MgCd$_{3}$Zn$_{2}$S$_{6}$ (P3m1, #156)
functional: DFT-HSE06
electron band mass: 0.20 m_e

CsLuCdBr$_{6}$ (P312, #149)
functional: DFT-PBEsol
electron band mass: 0.55 m_e

Zn$_{4}$SSe$_{2}$Te (I$\bar{4}$, #82)
functional: DFT-r2SCAN
electron band mass: 0.14 m_e

Pb2Cd2S3Te (R3m)
functional: AM05
electron band mass: 0.72 m_e

ScGaO3 (R-3c)
functional: DFT-PBEsol
electron band mass: 1.39 m_e

Be$_{2}$HF$_{3}$ (C2, #5)
functional: DFT-PBEsol
electron band mass: 2.88 m_e

InGa$_{2}$Al$_{2}$P$_{5}$ (I$\bar{4}$m2, #119)
functional: r²SCAN+D3(BJ)-ATM+SOC
electron band mass: 0.32 m_e

BaCdLa$_{2}$O$_{5}$ (Immm, #71)
functional: DFT-PBEsol
electron band mass: 0.79 m_e